Simulation summary

r²SCAN ΔSCF on r²SCAN+rVV10 geometries gives a surface Hf atom (bonded to 6 O, and to O of the adsorbate; 1.1 Å below the adsorbate-free surface's top heavy atom) beside the adsorbed product of the step O-H* + Ti(OiPr)4 → O-Ti(OiPr)3* + iPrOH on surface-hydroxylated m-HfO$_{2}$(001) (7.6 OH_br/nm²) (θ = 0.95 nm⁻²) (remark: its lab check passed, but had no case like this; its calibration, in a metal, may not carry over; the product may have lower forms; less sure for a transition metal in a compound) a Hf 4f7/2 binding energy (referenced to the vacuum level of the adsorbate-free surface, calibrated to one measured line) of 21.26 eV.

HSE06 ΔSCF on r²SCAN+rVV10 geometries gives a Hf atom (in Cl3Hf; bonded to 3 Cl, and to 2 S of the surface) of the adsorbed product of the step S-H* + HfCl4 → S-HfCl3* + HCl on Ge(100)-(2×1) with every dimer capped by one SH and one H, the SH groups aligned on one side of the row (θ = 0.78 nm⁻²) (remark: its lab check passed, but had no case like this; its calibration, in a metal, may not carry over; the product may have lower forms; less sure, as electrons probably drifted into a level that the hole pulls down; less sure for a transition metal in a compound) a Hf 4f7/2 binding energy (referenced to the vacuum level of the adsorbate-free surface, calibrated to one measured line) of 21.75 eV.